Computed values

| crystal | symmetry | case | functional | out-of-plane strain normal to (0001) [%] |
|---|---|---|---|---|
| GaBAsSb | R3m, rhombohedral | +0.8% (0001) biaxial strain | PBEsol | -0.291 |